Computed values

formula & symmetry & case & theory & result \\
\hline
Ba$_{2}$TiSnO$_{6}$ & #123 & -2.4% biaxial strain parallel to (100), zero out-of-plane strain & DFT-PBE & mean distance to the nearest neighbour 2.145 Å; shortest distance from Ti to its first shell of neighbours 1.921 Å; longest distance from Ti to its first shell of neighbours 2.053 Å \\
Ti$_{2}$AlC MAX phase & #194 & P = 9 GPa & DFT-PBE & volume 13 Å³ per atom \\
Ba10N5ClBr4 & R-3m & +2.25% uniaxial strain along [11-20] & DFT-PBEsol & energy relative to the unstrained cell 1.926 meV/atom; uniaxial stress, positive in tension 0.976 GPa \\
InGaAlAs$_{3}$ & #8 & - & DFT-PBEsol & lattice constant a 13.61 Å; lattice constant b 4.105 Å; lattice constant c 5.809 Å; density 4.937 g/cm³; mean distance to the nearest neighbour 2.479 Å; β of the conventional cell 115.2 ° \\